{"formula": "plasma-free ALD of Ru on Ru(101̄5) with Ru(CH2=CHCH=CH2)(C6H5C2H5) dosed first and O₂ second", "case": "doses: 10 Pa for 2 s then 100 Pa for 10 s, with 5 s purges, PhEt: ethylbenzene", "xc": "a mean-field microkinetic model on r²SCAN+rVV10//rev-vdW-DF2 (worse than guessing on published processes)", "remark": "this model missed its lab check; every site acts as a step edge in the model; the precursor already loosens a ligand as it lands; the model has no sink for the precursor's carbon, so any that stays limits growth; saturation is unsure, as dense layers rebuild the surface; no growth of Ru, with solid RuO2 favoured; that may be false, as this functional puts deposition too far uphill", "net Ru atom uptake per ALD cycle at 100 °C [atoms/nm²]": 0.00}
{"formula": "C at the coincidence interface of Ru(0001) with bcc Ta(110)", "case": "one solute atom per 0.76 nm², matched at 6:5 surface cells, rotated by 19.5°, Ta strained by 0.2% and -1.8%", "xc": "r2SCAN", "remark": "not checked against measurements; an idealized interface, with no sites tried inside the Ta; the conductor would break within itself first", "free-surface segregation energy from an interstitial site in bulk Ru (negative if bound), solute on the Ru fracture surface [eV]": -1.70}
{"formula": "near-interface interstitial H atom in the pseudomorphic Al₀.₂₅Ga₀.₇₅N-on-GaN(0001) stack", "case": "5.0 Å into the Al0.25Ga0.75N from interface 1, the Ga face, (0001), of GaN against Al0.25Ga0.75N, bonded to 1 N at charge +1, bonded to 1 Al + 2 Ga at charge -1", "xc": "r2SCAN", "remark": "one site in one model; a metastable level in HSE06; the same calculation in HSE06 missed its lab check", "thermodynamic charge-state transition energy (0/-1) from the valence band top of GaN [eV]": 1.45}
{"formula": "OH/4H-SiC(0001) (one OH on every first-layer Si)", "case": "butanethiol adsorbed, 0.98 nm² cell, gas at 10 Pa", "xc": "transition-state theory on HSE06-D3(BJ)//r²SCAN+rVV10", "remark": "not checked against measurements; on the hexagonally stacked one of this polytype's two terraces", "log10 θ_mol,eq (fractional, non-reactive) at 250 °C": -8.6}
{"formula": "a-In-Zn-O (cation ratio In:Zn = 2:1)", "case": "O atom (bonded to 1 In and 3 Zn; 3.22 Å from the defect) at an O vacancy (charge +2; the missing O was bonded to 3 In and 1 Zn; nearest metals In at 2.1 Å, In at 2.2 Å, Zn at 2.3 Å, In at 2.7 Å and Zn at 3.2 Å)", "xc": "r2SCAN", "remark": "such values missed their lab check; a learned potential made the glass; includes a lasting rearrangement of the glass; the sign means little, as η is near 1", "¹⁷O C_Q [MHz]": -2.12, "electric field gradient asymmetry parameter": 0.97}
{"formula": "ZnGaInO₄", "sg": "P2/m", "case": "N–vacancy complex (N_O–Va_In), Ga and Zn ordered in rows, charge 0, spin 1, on the In site with 6 O at a mean 2.19 Å and the O site with 1 Ga and 3 In at a mean 2.15 Å, about C1 symmetry, nucleus: In with 5 O at 2.09 to 2.26 Å and 1 N at 2.45 Å, 2.45 Å from the atom with the most spin", "xc": "PBEsol on HSE06 geometries", "¹¹⁵In nuclear quadrupole coupling constant [MHz]": 202, "N↑ − N↓ in the atom's Voronoi cell [electrons]": 0.043}
{"formula": "surface-fluorinated α-Al₂O₃(0001), 10.2 F nm⁻²", "case": "reaction Al* + F* + Sn(acac)2(g) → Al(acac)* + SnF(acac)(g) at a top Al atom (originally bonded to 3 F and 3 O), in a rebuilt form of the surface, 1.37 nm² cell", "xc": "rev-vdW-DF2//r²SCAN+rVV10", "remark": "not checked against measurements; the starting site has a lower form; the surface has many rebuilt forms, and lower ones may exist", "energy of reaction for ligand uptake [eV]": -1.72}
{"formula": "gas-phase reaction Al(dmap)Cl2 → AlHCl2 + CH3N(CH3)CH2C(CH3)O", "case": "dmap: 1-dimethylamino-2-propoxide", "xc": "ωB97M-V//PBE0-D3(BJ)", "remark": "this method missed its lab check on main-group barriers; the saddle lies below the separated products", "activation enthalpy ΔH‡ at 298 K, one step [kJ mol⁻¹]": 244.5}
{"formula": "an extra Li atom in amorphous La2O3", "case": "charge +1, mean over cells", "xc": "r2SCAN", "remark": "a learned potential made the glass", "Bader charge of lithium (Li) at the beginning of the diffusion hop [e]": 0.88, "total magnetisation at the starting point of the migration path [μB]": 0, "shortest interatomic distance to Li in the initial state of migration [angstrom]": 1.86, "initial-state strain energy of the glass matrix for migration [eV]": 0.05}
{"formula": "antipolar orthorhombic (Pbca) Hf₀.₅Zr₀.₅O₂ co-doped with 3.12 cat.% Y and 3.12 cat.% Ta", "case": "stress-free, one quasi-random Hf15Zr15YTaO64 cell", "xc": "r2SCAN", "remark": "not checked against measurements", "calculated band gap (counting any defect levels) [eV]": 4.22}
{"formula": "zinc blende AlP", "sg": "F4̄3m", "case": "Cu interstitial defect, with the pure elements as reservoirs", "xc": "HSE06", "remark": "a lower state may be missing; not checked against measurements", "defect formation energy at mid-gap [eV]": 0.79, "q minimizing the formation energy E_f(q) at EF = Eg/2 above the VBM [e]": 1, "defect formation energy at the valence band maximum (q = +1) [eV]": -0.35}
{"formula": "gas-phase reaction TiCl3(OEt) → TiHCl3 + MeCHO", "xc": "transition-state theory on r²SCAN-D4//PBE0-D3(BJ)", "remark": "not checked against measurements; the saddle lies below the separated products", "log10 of the first-order rate coefficient at the high-pressure limit, in s⁻¹, at 200 °C": -12.6, "log10 of the first-order rate coefficient at the high-pressure limit, in s⁻¹, at 300 °C": -8.0, "log10 of the first-order rate coefficient at the high-pressure limit, in s⁻¹, at 400 °C": -4.8}
{"formula": "amorphous multicomponent oxide with In, Ga and Zn cations in a mole ratio of 4:2:3", "case": "O atom (bonded to 1 In and 2 Zn; 3.48 Å from the defect) at an O vacancy holding two H (charge 0; as two H on metals; the missing O was bonded to 2 In and 2 Ga; nearest metals Ga at 1.7 Å, Ga at 2.2 Å, In at 2.4 Å, In at 2.4 Å and Zn at 3.6 Å)", "xc": "r2SCAN", "remark": "not checked against measurements; a learned potential made the glass; with the core hole its sign may differ", "initial-state chemical shift of the O 1s binding energy from its mean in the defect-free film [eV]": -0.64, "initial-state O 1s core-level binding energy shift relative to the same atom in the defect-free structure [eV]": 0.06}
{"formula": "Ti₂CN", "sg": "I4₁/amd", "case": "Ag–vacancy pair moving on the Ti sublattice, an ordered alloy", "xc": "optB86b-vdW on r²SCAN geometries", "remark": "the same calculation in r2SCAN missed its lab check", "activation energy of diffusion at a fixed vacancy concentration [eV]": 3.50}
{"formula": "the aqueous half-reaction [PtCl3(OH)3]²⁻ + 2 H⁺ + 2 e⁻ ⇌ [PtCl3(OH)]²⁻ + 2 H2O", "xc": "LC-ωPBE-D3(BJ)/SMD//B3LYP-D4 with no outer waters", "remark": "the same calculation in ωB97M-V/SMD missed its lab check; the method's mean absolute error on like measurements is 0.44 V", "standard redox potential (vs. SHE) [V]": 1.15}
{"formula": "threefold-coordinated Ge atom with one dangling bond and three Ge neighbours, near the interface between GeO₂ and Ge(001) (model no. 2)", "case": "2.3 Å into the Ge from interface 1, total charge 0, reaction: Ge• + H2 → Ge-H + H", "xc": "r²SCAN + transition-state theory with a kT/h prefactor", "remark": "one path at one site in one model; the released atom ends up bonded, not free; not checked against measurements", "log10 of the forward rate constant (s⁻¹) from the ZPE-corrected barrier at 125 °C": 0.3, "log10 of the forward rate constant (s⁻¹) from the ZPE-corrected barrier at 400 °C": 5.7}
{"formula": "dissociation of Mo(NH₂)(CO)₄* into Mo(NH₂)(CO)₃* and CO* on Mo/N-terminated β-Mo₂N(001)", "xc": "harmonic transition-state theory on RPBE//rev-vdW-DF2", "decadic logarithm of the forward rate coefficient in s⁻¹ at 200 °C": 13.0, "decadic logarithm of the forward rate coefficient in s⁻¹ at 300 °C": 13.1, "decadic logarithm of the forward rate coefficient in s⁻¹ at 400 °C": 13.1, "log₁₀(k_−1/s⁻¹), reverse step, per site with θ = 1 for each reacting adsorbate, T = 300 °C": 12.3}
{"formula": "reaction HMe-amd* → Me-amd* + H* on CoSi2(111)", "case": "HMe-amd: N,N'-dimethylacetamidine, Me-amd: N,N'-dimethylacetamidinate", "xc": "non-spin-polarized r²SCAN+rVV10//rev-vdW-DF2 in VASP", "remark": "the same calculation in rev-vdW-DF2 missed its lab check; these minima needn't be the lowest", "Ea,fwd (from the adjacent pre-TS minimum) [eV]": 0.462, "reverse barrier from the local minimum just after the transition state [eV]": 0.215}
{"formula": "wurtzite AlN with Ga on 8.33% of the cation sites and La on 8.33% of the cation sites", "case": "stress-free, one quasi-random Al40Ga4La4N48 cell", "xc": "LDA", "longitudinal wave velocity along the c axis at constant electric displacement [km/s]": 9.26}
{"formula": "the gas-phase dissociation AlH(OMe) → AlH + OCH3", "xc": "ωB97M-V//ωB97X-D3(BJ)", "remark": "not checked against measurements", "bond dissociation energy at 0 K [eV]": 3.23}
{"formula": "pair of neutral Mg and As atoms in vacuum", "case": "lowest electronic state found, relative to the separate atoms", "xc": "scalar-relativistic MP2", "remark": "not checked against measurements", "interaction potential at an internuclear distance of 2 Å [eV]": 0.930, "interaction potential at an internuclear distance of 2.4 Å [eV]": -0.284}
{"formula": "InP (F-43m) with O on 6.25% of the P sites (1.2×10²¹ cm⁻³)", "case": "periodic array of neutral dopants, at the undoped r2SCAN+rVV10 lattice, no spin-orbit coupling", "xc": "r2SCAN", "remark": "not checked against measurements; its carriers are neither clearly free nor bound; the conduction band edge is ill-defined", "doping-induced energy shift of the bottom level of the split CB edge manifold [eV]": -0.969, "unfolded spectral weight of the lowest component of the split conduction band minimum [%]": 61, "ΔE of the second-lowest split CBM level (doped minus undoped) [eV]": 0.872, "spectral weight of the second-lowest sublevel of the split CBM [%]": 28, "energy shift upon doping of the third-lowest level of the split conduction band minimum [eV]": 1.463, "spectral weight of the third-lowest level into which the conduction band edge splits [%]": 7}
{"formula": "(0001) face of beta-Si₃N₄ bearing 6.0 NH₂ and 6.0 NH species per square nanometre", "case": "surface N atom (bonded to 2 H and Si, and to S of the adsorbate; donating an H bond to N; level with the adsorbate-free surface's top heavy atom) beside adsorbed atomic S, coverage 0.67 per nm²", "xc": "r²SCAN+rVV10", "remark": "at best metastable, as a reacted form is lower", "N-H bond length (min) [angstrom]": 1.02, "longest N–H bond length [angstrom]": 1.03, "d_N-Si [angstrom]": 1.82, "interatomic distance of the N-S bond (substrate to adsorbate) [angstrom]": 1.82, "H···N distance of the donated hydrogen bond [angstrom]": 1.95}
{"formula": "(001)-oriented SrRuO₃/P4mm-BaTiO₃/SrRuO₃ heterostructure with SrO-terminated electrodes under short-circuit boundary conditions", "case": "17 cation planes thick, ending in TiO2, at -0.6% biaxial strain, cubic perovskite SrRuO3 strained to fit the film, abrupt single-domain model, planes counted from the interface that the polarization points away from", "xc": "r²SCAN+rVV10", "remark": "not checked against measurements", "layer-projected DOS at the Fermi energy, cation layer 1 [per eV per cation]": 0.027, "layer-projected DOS at the Fermi energy, cation layer 2 [per eV per cation]": 0.0014, "layer-projected DOS at the Fermi energy, cation layer 3 [per eV per cation]": 0.00066, "layer-projected DOS at the Fermi energy, cation layer 4 [per eV per cation]": 2.2e-05, "layer-projected DOS at the Fermi energy, cation layer 5 [per eV per cation]": 2.8e-05, "layer-projected DOS at the Fermi energy, cation layer 6 [per eV per cation]": 5.9e-07}